Calculated properties

brannerite cadmium metavanadate, Si_V, under the most favorable growth conditions for the defect | r2SCAN with HSE06 band edges | ΔHf (EF = E_VBM + Eg/2): 2.13 eV
KIrH2Cl8 [P-1] | r2SCAN+rVV10 | Ir-site Vzz: 24.6 ×10²¹ V/m² | ηQ(Ir): 0.77
SrFeTeO6 [C2] | r2SCAN + spin-orbit coupling | orbital magnetic moment of iron with spins along [4 0 −3]: 0.001 μ_B | m_orb(Fe) for M ∥ [0.82 0 1]: 0.015 μ_B
Ba0.8Zr0.2O1.2 deposited on InGaAs2 | r2SCAN (remark: a learned potential made the glass; this method failed its lab check) | insulator density: 5.089 g/cm³ | optical dielectric constant of the insulator: 3.545